Computed values

At the r²SCAN level, Sc3Cu2Ga2 (Immm, No. 71) shows a real part of the relative permittivity at 633 nm of -5.3 and an imaginary part of the relative permittivity at 633 nm of 13.